Crystal & Symmetry & Theory & Result \\
\hline
RhMnNi2O6 & R3 & r²SCAN+U & Ni 3d projected DOS at the Fermi level (states/eV per Ni atom) 0.26; Mn 3d projected DOS at the Fermi level (states/eV per Mn atom) 0.13; Rh 4d projected DOS at the Fermi level (states/eV per Rh atom) 1.28; O 2p projected DOS at the Fermi level (states/eV per O atom) 0.35 \\
Pd6MnV2 & C2/m & r²SCAN & V 3d projected DOS at the Fermi level (states/eV per V atom) 2.03; Mn 3d projected DOS at the Fermi level (states/eV per Mn atom) 0.34; Pd 4d projected DOS at the Fermi level (states/eV per Pd atom) 0.43 \\
Al2Ni4La3 & C2/m & r²SCAN & La 5d projected DOS at the Fermi level (states/eV per La atom) 0.84; La 4f projected DOS at the Fermi level (states/eV per La atom) 0.074; Ni 3d projected DOS at the Fermi level (states/eV per Ni atom) 0.53; Al 3p projected DOS at the Fermi level (states/eV per Al atom) 0.55 \\
InNi2Dy2 & Cmmm & r²SCAN & Dy 5d projected DOS at the Fermi level (states/eV per Dy atom) 0.49; Ni 3d projected DOS at the Fermi level (states/eV per Ni atom) 0.40; In 5s projected DOS at the Fermi level (states/eV per In atom) 0.041; In 5p projected DOS at the Fermi level (states/eV per In atom) 0.44 \\
Co5MnSc6 & Immm & r²SCAN & Sc 3d projected DOS at the Fermi level (states/eV per Sc atom) 0.31; Mn 3d projected DOS at the Fermi level (states/eV per Mn atom) 0.091; Co 3d projected DOS at the Fermi level (states/eV per Co atom) 0.14 \\
Pt6Ni2Co & Fmmm & r²SCAN & Co 3d projected DOS at the Fermi level (states/eV per Co atom) 1.00; Ni 3d projected DOS at the Fermi level (states/eV per Ni atom) 1.01; Pt 5d projected DOS at the Fermi level (states/eV per Pt atom) 0.54 \\
Ga4Ca3Ge2 & P-62m & r²SCAN & Ca 3d projected DOS at the Fermi level (states/eV per Ca atom) 0.27; Ga 4s projected DOS at the Fermi level (states/eV per Ga atom) 0.13; Ga 4p projected DOS at the Fermi level (states/eV per Ga atom) 0.28; Ge 4s projected DOS at the Fermi level (states/eV per Ge atom) 0.051; Ge 4p projected DOS at the Fermi level (states/eV per Ge atom) 0.27 \\
Zn2Rh2La & I4/mmm & r²SCAN & La 5d projected DOS at the Fermi level (states/eV per La atom) 0.35; La 4f projected DOS at the Fermi level (states/eV per La atom) 0.068; Rh 4d projected DOS at the Fermi level (states/eV per Rh atom) 0.25; Zn 3d projected DOS at the Fermi level (states/eV per Zn atom) 0.007 \\
RuMn4Mo & F-43m & r²SCAN & Mo 4d projected DOS at the Fermi level (states/eV per Mo atom) 0.83; Mn 3d projected DOS at the Fermi level (states/eV per Mn atom) 0.88; Ru 4d projected DOS at the Fermi level (states/eV per Ru atom) 0.92 \\
Ag5Sb3 & Cmmm & r²SCAN & Ag 4d projected DOS at the Fermi level (states/eV per Ag atom) 0.049; Sb 5s projected DOS at the Fermi level (states/eV per Sb atom) 0.057; Sb 5p projected DOS at the Fermi level (states/eV per Sb atom) 0.52 \\
Ag4BaLi8 & I4/mmm & r²SCAN & Ba 5d projected DOS at the Fermi level (states/eV per Ba atom) 1.04; Ag 4d projected DOS at the Fermi level (states/eV per Ag atom) 0.030 \\
Mo4Ta3Ti2 & P-3m1 & r²SCAN & Ti 3d projected DOS at the Fermi level (states/eV per Ti atom) 1.10; Ta 5d projected DOS at the Fermi level (states/eV per Ta atom) 0.76; Mo 4d projected DOS at the Fermi level (states/eV per Mo atom) 0.86 \\
Ga5In2Zn4 & P-1 & r²SCAN & Zn 3d projected DOS at the Fermi level (states/eV per Zn atom) 0.010; In 5s projected DOS at the Fermi level (states/eV per In atom) 0.13; In 5p projected DOS at the Fermi level (states/eV per In atom) 0.31; Ga 4s projected DOS at the Fermi level (states/eV per Ga atom) 0.076; Ga 4p projected DOS at the Fermi level (states/eV per Ga atom) 0.31 \\
Hf3Cu4Si4 & Immm & r²SCAN & Hf 5d projected DOS at the Fermi level (states/eV per Hf atom) 0.96; Cu 3d projected DOS at the Fermi level (states/eV per Cu atom) 0.097; Si 3p projected DOS at the Fermi level (states/eV per Si atom) 0.13 \\
Mg9La2Sr & R-3m & r²SCAN & Sr 4d projected DOS at the Fermi level (states/eV per Sr atom) 1.08; La 5d projected DOS at the Fermi level (states/eV per La atom) 1.96; La 4f projected DOS at the Fermi level (states/eV per La atom) 0.15 \\
BiBa2SbTe5 & Cmc21 & r²SCAN+rVV10 & Te 5p projected DOS at the Fermi level (states/eV per Te atom) 0.058 \\
IrYBN & P4/nmm & r²SCAN & Y 4d projected DOS at the Fermi level (states/eV per Y atom) 0.14; Ir 5d projected DOS at the Fermi level (states/eV per Ir atom) 0.27; B 2p projected DOS at the Fermi level (states/eV per B atom) 0.048; N 2p projected DOS at the Fermi level (states/eV per N atom) 0.027 \\
In9Co4Zr11 & Cmmm & r²SCAN & Zr 4d projected DOS at the Fermi level (states/eV per Zr atom) 0.59; Co 3d projected DOS at the Fermi level (states/eV per Co atom) 0.27; In 5s projected DOS at the Fermi level (states/eV per In atom) 0.014; In 5p projected DOS at the Fermi level (states/eV per In atom) 0.14 \\
La3S4 & I-43d & r²SCAN & La 5d projected DOS at the Fermi level (states/eV per La atom) 1.43; La 4f projected DOS at the Fermi level (states/eV per La atom) 0.47; S 3p projected DOS at the Fermi level (states/eV per S atom) 0.11 \\
Sr2Pt4CuGe3 & P-4m2 & r²SCAN & Sr 4d projected DOS at the Fermi level (states/eV per Sr atom) 0.39; Pt 5d projected DOS at the Fermi level (states/eV per Pt atom) 0.37; Cu 3d projected DOS at the Fermi level (states/eV per Cu atom) 0.15; Ge 4s projected DOS at the Fermi level (states/eV per Ge atom) 0.051; Ge 4p projected DOS at the Fermi level (states/eV per Ge atom) 0.55 \\
Sc3Rh4Bi & R-3m & r²SCAN & Sc 3d projected DOS at the Fermi level (states/eV per Sc atom) 0.26; Rh 4d projected DOS at the Fermi level (states/eV per Rh atom) 0.46; Bi 6s projected DOS at the Fermi level (states/eV per Bi atom) 0.040; Bi 6p projected DOS at the Fermi level (states/eV per Bi atom) 0.38 \\
Au5Cr & Cmmm & r²SCAN & Cr 3d projected DOS at the Fermi level (states/eV per Cr atom) 0.29; Au 5d projected DOS at the Fermi level (states/eV per Au atom) 0.066 \\
CdBa3Te2O9 & P-3m1 & r²SCAN & Ba 5d projected DOS at the Fermi level (states/eV per Ba atom) 0.00; Cd 4d projected DOS at the Fermi level (states/eV per Cd atom) 0.002; Te 5s projected DOS at the Fermi level (states/eV per Te atom) 0.025; Te 5p projected DOS at the Fermi level (states/eV per Te atom) 0.009; O 2p projected DOS at the Fermi level (states/eV per O atom) 0.011 \\
Mn2InC & P63/mmc & r²SCAN & Mn 3d projected DOS at the Fermi level (states/eV per Mn atom) 0.45; In 5s projected DOS at the Fermi level (states/eV per In atom) 0.006; In 5p projected DOS at the Fermi level (states/eV per In atom) 0.082; C 2p projected DOS at the Fermi level (states/eV per C atom) 0.022 \\
InCu2Rh5La2 & P4/mbm & r²SCAN & La 5d projected DOS at the Fermi level (states/eV per La atom) 0.21; La 4f projected DOS at the Fermi level (states/eV per La atom) 0.045; Rh 4d projected DOS at the Fermi level (states/eV per Rh atom) 1.05; Cu 3d projected DOS at the Fermi level (states/eV per Cu atom) 0.41; In 5s projected DOS at the Fermi level (states/eV per In atom) 0.062; In 5p projected DOS at the Fermi level (states/eV per In atom) 0.32 \\
Al3W4V2C3 & C2/c & r²SCAN & V 3d projected DOS at the Fermi level (states/eV per V atom) 1.58; W 5d projected DOS at the Fermi level (states/eV per W atom) 0.98; Al 3p projected DOS at the Fermi level (states/eV per Al atom) 0.11; C 2p projected DOS at the Fermi level (states/eV per C atom) 0.063 \\
NiCuSn & P42/mmc & r²SCAN & Ni 3d projected DOS at the Fermi level (states/eV per Ni atom) 0.50; Cu 3d projected DOS at the Fermi level (states/eV per Cu atom) 0.098; Sn 5s projected DOS at the Fermi level (states/eV per Sn atom) 0.049; Sn 5p projected DOS at the Fermi level (states/eV per Sn atom) 0.44 \\
CaLa3Al2 & Pmc21 & r²SCAN & Ca 3d projected DOS at the Fermi level (states/eV per Ca atom) 0.27; La 5d projected DOS at the Fermi level (states/eV per La atom) 1.25; La 4f projected DOS at the Fermi level (states/eV per La atom) 0.12; Al 3p projected DOS at the Fermi level (states/eV per Al atom) 0.40 \\
BiPd2LaAs & P4/nmm & r²SCAN & As 4p projected DOS at the Fermi level (states/eV per As atom) 0.22 \\
Cr2CoNi6 & Fmmm & r²SCAN & Cr 3d projected DOS at the Fermi level (states/eV per Cr atom) 1.14; Co 3d projected DOS at the Fermi level (states/eV per Co atom) 1.10; Ni 3d projected DOS at the Fermi level (states/eV per Ni atom) 0.83 \\
GaZn2Rh4Si & P4/mmm & r²SCAN & Rh 4d projected DOS at the Fermi level (states/eV per Rh atom) 0.24; Zn 3d projected DOS at the Fermi level (states/eV per Zn atom) 0.008; Ga 4s projected DOS at the Fermi level (states/eV per Ga atom) 0.021; Ga 4p projected DOS at the Fermi level (states/eV per Ga atom) 0.087; Si 3p projected DOS at the Fermi level (states/eV per Si atom) 0.12 \\
Mn2BiTe & P-6m2 & r²SCAN & Mn 3d projected DOS at the Fermi level (states/eV per Mn atom) 0.12; Bi 6s projected DOS at the Fermi level (states/eV per Bi atom) 0.008; Bi 6p projected DOS at the Fermi level (states/eV per Bi atom) 0.52; Te 5s projected DOS at the Fermi level (states/eV per Te atom) 0.014; Te 5p projected DOS at the Fermi level (states/eV per Te atom) 0.18 \\